With TASK, we obtain for an N dangling bond (backed by three Ga) near the interface of Si3N4 on the polar faces of Al0.25Ga0.75N (1.0 Å into the Al0.25Ga0.75N from interface 2, the N face, (000-1), of Al0.25Ga0.75N against Si3N4) (remark: one site in one model; shallow levels aren't counted) an equilibrium trap charge state with the Fermi level at E_v of Al₀.₂₅Ga₀.₇₅N of 0.00 e and a charge state with the lowest formation energy for E_F at the CBM of Al₀.₂₅Ga₀.₇₅N of -1 e.
Calculations on cleavage on the (0001) plane of ZrB2 in P6/mmm (AlB2-type structure, cut between atomic planes 1.78 Å apart, with Zr outermost on one side and B on the other) with r2SCAN+rVV10 on r2SCAN geometries (remark: not checked against measurements; r2SCAN probably overstates the clean faces' magnetism) yield a relaxed W_sep (1×1 cell, total for the two surfaces) of 8.55 J/m², an ideal work of separation W_sep to create two unrelaxed surfaces of 8.76 J/m² and an ideal cleavage strength (rigid separation, estimated at the opening where the r2SCAN stress peaks) of 49.4 GPa.
With r2SCAN, we obtain for Ta migration by the vacancy mechanism in monoclinic ZrO2 in P21/c (path: the lowest for long-range travel along one line, on Zr's site, paired with a vacancy of Zr, charge -3) (remark: a rival form or path lies close; not checked against measurements) a lowest principal value of the elastic dipole difference, saddle point minus orientation-averaged ground state (positive = expansive) of -16.0 eV, a middle eigenvalue of ΔP = P_saddle − ⟨P_ground state⟩, with ⟨ ⟩ the average over orientations (positive for lattice expansion) of -1.2 eV and a ΔP_max, largest principal elastic dipole of the transition state after subtracting the orientation-averaged ground-state dipole (positive for dilatation of the crystal) of 8.2 eV.
Calculations on SiF on Si-terminated TaSi₂(101̄2) with RPBE//rev-vdW-DF2 (remark: the same calculation in rev-vdW-DF2 missed its lab check) yield a formation energy referenced to gas-phase HF, SiH₄ and H₂ of -1.31 eV.
With rev-vdW-DF2, we obtain for Al(N(CH3)2) adsorbed on Al/Ni-terminated NiAl(110) precovered with 7.5 Cl per nm² (0.94 nm² cell) a net QTAIM charge on the adsorbate of 1.49 e, an adsorption-induced work function change of -0.16 eV and a maximum harmonic vibrational wavenumber of the adsorbate of 3025 1/cm.
With rev-vdW-DF2, we obtain for NH adlayer on Al-terminated Al₃Ta(110) (A = 1.4 nm²) (remark: not checked against measurements; the surface itself rearranges) an integral formation energy per adsorbate at 10.8 nm⁻², NH₃(g)/H₂(g) references of -0.68 eV, an integral formation energy per adsorbate at 12.9 nm⁻², NH₃(g)/H₂(g) references of -0.61 eV and an integral formation energy per adsorbate at 15.1 nm⁻², NH₃(g)/H₂(g) references of -0.56 eV.
Calculations on the P21/c monoclinic phase of ZrO₂ with Lu dopants at 6.25% of cation sites and charge-neutralizing O vacancies at 1.56% of sites (0 GPa, Zr₃₀Lu₂O₆₃ quasirandom supercell, single configuration) with r2SCAN+rVV10 (remark: not checked against measurements) yield a B_VRH of 173 GPa and a Hill average of the shear modulus, μ_H of 90 GPa.
Calculations on gaseous Mo(CO)3(PMe3) (name: tricarbonyl(trimethylphosphine)molybdenum) with ωB97M-V without VV10//ωB97X-D3(BJ) (remark: not checked against measurements) yield an isotropic static electronic polarizability of 23.4 Å^3.
Calculations on interstitial Si in 3R-MoS2 in R3m with r2SCAN+rVV10 yield a distance between Si and its nearest neighbor S in the 0 charge state of 2.16 Å.
With rev-vdW-DF2, we obtain for Ru in place of one Co atom 0.1 Å below the Co/Si-terminated CoSi(100) surface (remark: this method missed its lab check on pure metals; the clean slab may be magnetic) a formation energy of substitutional Ru on the Co site, referenced to solid Ru and ferromagnetic solid Co of 0.05 eV.
With optB88-vdW//r2SCAN+rVV10, we obtain for MoOCl4 adsorbed on AlN(0001) with 3/4 ML NH₂ and 1/4 ML NH₃ on the top-layer Al atoms (supercell area of 1.00 nm²) (remark: not checked against measurements; an electron probably moves on adsorption; the adsorbed molecule is an ion; the polar slab has an unscreened field) a molecular adsorption energy (negative if bound) of -1.00 eV.
Calculations on the etch step (*Si)2(*SiF)SiF + CF2(g) → (*Si)2SiF-CF2-*SiF (CF2 inserting into the Si-Si dimer bond) on dimerized Si(100)-(2×1) with one terminal Si-F bond per dimer atom (in-plane cell area of 1.18 nm²) with RPBE//r2SCAN+rVV10 (remark: not checked against measurements) yield an adsorption energy E_ads before reaction (negative = exothermic) of 0.13 eV and a reaction energy from separated reactants to product of -1.79 eV.
With PBEsol ΔSCF on r2SCAN+rVV10 geometries, we obtain for a C atom (bonded to 3 H and C; 2.3 Å above the adsorbate-free surface's top heavy atom) of intact adsorbed InEt3 on α-cristobalite SiO₂ (101) with silanol number α_OH = 4.9 nm⁻² (single silanols) (at a coverage of 0.61/nm²) (remark: its lab check passed, but had no case like this) a C 1s core-electron binding energy (CEBE) from the adsorbate-free substrate's vacuum level on a scale anchored to one measured line of 289.97 eV.
With ωB97M-V//ωB97X-D3(BJ), we obtain for gaseous Se(NMe2) (name: (dimethylamido)selenium) (remark: not checked against measurements) a first vertical ionization energy of 7.81 eV, an adiabatic ionization energy (AIE) of 7.75 eV, an EA (vertical) of 0.85 eV, an adiabatic electron affinity EA_ad of 1.40 eV and a vertical detachment energy of the anion of 1.73 eV.
Calculations on interstitial oxygen in amorphous indium gallium zinc oxide (In:Ga:Zn = 10:1:1) (at a site where it rests at charge 0 as a peroxide ion, with O bonded to In at 2.24 Å, Ga at 2.26 Å, In at 2.27 Å, and O bonded to In at 2.14 Å, In at 2.29 Å, Fermi level at the conduction band minimum, against ½O2) with HISS (remark: a learned potential made the glass; not checked against measurements, and a related check on crystals missed; a single hole may be bound too weakly; one site in one model) yield an E_f (q = -1) of 0.32 eV.
Calculations on tetragonal (P42/nmc) ZrO2 with N on 3.12% of the anion sites and F on 3.12% of the anion sites (Zr₃₂O₆₀N₂F₂ periodic cell, no epitaxial constraint, relaxed lattice) with r2SCAN+rVV10 (remark: not checked against measurements) yield a direction-averaged optical permittivity of 5.13.
Calculations on the reaction SiMe3* → SiMe2* + Me* (further dissociation; following SiMe3(NMe2) → SiMe3* + NMe2*; the grafted Si is bonded to three Co of the surface) on bare Co(0001) (0.84 nm² cell) with transition-state theory on r2SCAN+rVV10 (remark: not checked against measurements) yield a log10 of the rate constant in s⁻¹ at 100 °C of 6.6, a log10 of the rate constant in s⁻¹ at 200 °C of 7.8, a log10 of the rate constant in s⁻¹ at 300 °C of 8.6 and a log10 of the rate constant in s⁻¹ at 400 °C of 9.1.
With B2GP-PLYP-D3(BJ)//ωB97X-D3(BJ), we obtain for gaseous HfEt(NMe2)3 (name: tris(dimethylamido)(ethyl)hafnium) (remark: not checked against measurements) a first vertical ionization energy of 7.90 eV and an adiabatic ionisation potential (AIP) for forming the rearranged cation of 7.09 eV.
Calculations on a freestanding NW (wire axis ∥ [100], D = 0.55 nm) of trimolybdenum silicide in No. 223 (8 atoms per unit cell, composition Mo₆Si₂) with r2SCAN yield a fractional coordination loss 1 − ⟨Z⟩/Z_bulk of the ideal cut (neighbors within 3.28 Å) of 48 % and a proportion of under-coordinated atoms in the unrelaxed, as-cut geometry of 100 %.
With PBEsol, we obtain for perovskite LaErO3 (stress-free, space group Pnma, pseudocubic axes a ≤ b ≤ c, single domain at 0 K and fixed strain) a smallest principal value of the zero-frequency dielectric tensor of 28.8, a middle eigenvalue of the static dielectric tensor of 32.7 and a largest principal component of the total (electronic + ionic) static dielectric tensor of 50.6.
Calculations on the gas-phase dissociative electron attachment e⁻ + GeCl3(OMe) → GeCl2(OMe)⁻ + Cl with ωB97M-V//ωB97X-D3(BJ) (remark: not checked against measurements) yield a 0 K thermochemical threshold energy of 0.30 eV.
With HSE06 on r2SCAN geometries, we obtain for an O atom (bonded to 3 In; 2.96 Å from the defect) at interstitial H (charge +1; as a hydroxyl; nearest metals In at 2.9 Å, In at 2.9 Å, In at 2.9 Å, In at 3.1 Å and In at 3.1 Å) in In₂O₃ in the amorphous state (remark: such values missed their lab check; a learned potential made the glass) a ¹⁷O C_Q of 6.15 MHz.
With r2SCAN+rVV10, we obtain for Ag5 cluster on Ag(111) (most stable three-dimensional or standing geometry) a min. d(Ag–Ag), intracluster of 2.74 Å, a nearest-neighbor distance to a surface Ag atom of 2.74 Å, a net atomic charge summed over the cluster, Bader method of 0.00 e, a m_s of the cluster (Hirshfeld, net) of 0.0 Bohr magnetons and an adhesion energy of the cluster to the support, without cluster relaxation energy (positive = attractive) of 6.81 eV.
With r2SCAN, we obtain for cubic NaCl-structured Ga₀.₇₅Sc₀.₂₅N with anion-site O (12.5% of anion sites) compensated by cation-site vacancies (4.17% of cation sites) (0 GPa, Ga₃₄Sc₁₂N₄₂O₆ quasirandom supercell, single configuration) (remark: the same calculation in r2SCAN+rVV10 missed its lab check) a ΔE relative to wurtzite of 437.2 meV per formula unit.
Calculations on Ce-doped t-HfO₂ (P42/nmc, 6.25% Ce on cation sites) (0 GPa, Hf₃₀Ce₂O₆₄ quasirandom supercell, single configuration) with r2SCAN+rVV10 (remark: not checked against measurements) yield a B_VRH of 204 GPa and a Hill average of the shear modulus, μ_H of 71 GPa.
Calculations on [Ce(C₂H₃O₂)(H₂O)₇]2+ in water (tricapped trigonal prismatic, doublet, ligand bound by 2 carboxyl O; ligand, in any protonation state: acetate) with ωB97M-V/SMD//B3LYP-D4 with no outer waters yield a lowest Wiberg bond index (WBI) among the Ce–carboxyl O bonds of 0.32, a largest cerium–carboxyl oxygen Wiberg bond order of 0.35, a lowest Ce–O(H2O) WBI of 0.27 and a maximum Ce–OH₂ Wiberg bond index of 0.29.
With PBEsol, we obtain for the Rh_3 cluster on a 1T-PtSe₂ monolayer (lowest-energy structure found, unreacted with the surface) (remark: the same calculation in r2SCAN+rVV10 missed its lab check; rests on an intact structure that is metastable against reacting with the surface; the flat form isn't level) a cluster binding energy per atom vs. separated adatoms on the surface (positive = bound) of 0.42 eV, a formation energy per atom with respect to bulk metal of 2.39 eV and an E_b/n relative to isolated gas-phase atoms (positive = bound) of 4.28 eV.
Calculations on t-phase (P42/nmc) ZrO₂ with Si dopants on 12.5% of cation sites filling adjacent cation planes in turn, planes normal to b in the polar phase (Zr₂₈Si₄O₆₄ periodic cell, no epitaxial constraint, relaxed lattice) with HSE06 on r2SCAN+rVV10 geometries (remark: the same calculation in r2SCAN+rVV10 missed its lab check) yield an energy relative to the antipolar Pbca phase of -169.6 meV per formula unit.
Calculations on a freestanding NW (wire axis ∥ [111], D = 0.44 nm) of rhodium aluminide in No. 221 (6 atoms per unit cell, composition Al₃Rh₃) with r2SCAN (remark: magnetic here, unlike the bulk, perhaps spuriously; its moments gain little, and may vanish with more k-points) yield an electronic density of states at the Fermi energy, N(E_F) of 1.10 states/(eV atom).
With optB88-vdW//rev-vdW-DF2, we obtain for the reaction cyclo[CH(O)CHCH2CH2CHCH]* → chd* + O* on Ir(211) (chd: 1,3-cyclohexadiene) (remark: not checked against measurements) a surface reaction energy ΔE, each adsorbate in its own cell of -1.51 eV.
With PBEsol (partly with r2SCAN force constants) + T-matrix and Boltzmann transport, we obtain for Pt on Zn's site in ZnInGaO4 in R3m (ordered model, charge +2, 2 unpaired electrons, no free-carrier scattering, 1e20 defects/cm³, averaged over directions) (remark: the same calculation in r2SCAN missed its lab check on dopants that give free carriers; the defect's scattering is probably a little low; leaves out scattering by the defect's spin or reorientation; the real, disordered material conducts heat much less well) a κ_ph at 300 K for a 20 nm phonon-boundary scattering length of 4.43 W/m·K, a κ_ph at 300 K for a 100 nm phonon-boundary scattering length of 6.77 W/m·K and a κ_ph at 300 K for a 1000 nm phonon-boundary scattering length of 9.91 W/m·K.
With ωB97X-D3(BJ), we obtain for gaseous Zn(OtBu)⁻ (singlet, anion of: (tert-butoxo)zinc) a zero-point energy of 3.368 eV.